Simulation summary

- bare RuAl(110), ordered monolayer of the thiol C11H25NS (R-SH → RS* + ½ H2, R = 11-aminoundecyl), 3.19 molecules per nm², 2 per cell: BEEF-vdW on rev-vdW-DF2 geometries (remark: not checked against measurements; r2SCAN+rVV10's magnetism here may be an artefact) reaction energy per molecule relative to the uncoated surface and gas-phase molecules (negative = favorable) -2.45 eV, work function of the unfunctionalized surface 4.91 eV
- Al2SiO5 on GaN(0001), N atom (bonded to 4 Ga at 1.90 to 2.00 Å; 2.3 Å from the defect's centre; 6.2 Å into the GaN from the interface at the N face (000-1) of GaN) at interstitial H (charge -1; 4.9 Å into the GaN from the interface at the N face (000-1) of GaN) in a stack: r²SCAN ΔSCF on HSE06 geometries (remark: atoms' shifts narrowly missed their lab check; one small model of the interface) N 1s core-level shift relative to the mean binding energy inside defect-free GaN -0.56 eV
- aqueous cleavage of the Si-O bond of Si(CH=CH2)(CH3)2-OSiH3 (a cluster model of a silylated oxide or low-k film) by H3PO4, adduct-free direct pathway, 1 M etchant, 3 added explicit waters: ωB97M-V/SMD//B3LYP-D4 (remark: this method missed its lab check) effective activation Gibbs energy at 25 °C (maximum rise above the lowest preceding minimum, reactants included) 96.6 kJ mol⁻¹, log10 of the Eyring rate constant per bond (s⁻¹) at 25 °C and 1 M etchant -4.1, log_10 of the second-order transition-state theory rate constant per bond in M⁻¹ s⁻¹ (25 °C, dilute limit) -4.1
- HfZrO4 (Pc), Si on Hf's site, net spin 1 μB at charge -1 and 0 μB at charge -2: r2SCAN (remark: a lower electronic state was found; the host also self-traps holes; such barriers missed their lab check, and real ones can be far lower) height of the crossing point above the initial-state minimum in the configuration coordinate diagram, hole capture at q = -2 1.84 eV